1. La4Cu3Ge [Pmm2], +1.6% biaxial strain in the (001) plane: HISS average DOS within approximately ±0.2 eV of the Fermi level 0.841 states/eV per atom
2. TiPd$_{2}$Zn [I4/mmm, tetragonal]: rev-vdW-DF2 average DOS within approximately ±0.2 eV of the Fermi level 0.707 states/eV per atom, Fermi velocity averaged over the Fermi surface 1.708 10⁵ m/s